Simulation summary

formula, space group, functional, mean atomic volume [Å3/atom]
CuLi2NaF6, R3, r2SCAN, 10.6